formula, case, theory, remark, barrier height per unit area along the sliding path [meV/Å^2], peak interlayer shear stress τ_max [MPa], 2D elastic coefficient C11 for an individual layer [N/m], 2D elastic coefficient C12 for an individual layer [N/m]
bilayer of HfSSe (Se-Hf-S from the bottom) on HfSSe (S-Hf-Se from the bottom) sliding from AbC AcB to AbC BaC stacking, "sites labeled bottom to top, uppercase for anions and lowercase for cations", r²SCAN+rVV10, not checked against measurements, 1.093, 258, 84.5, 15.9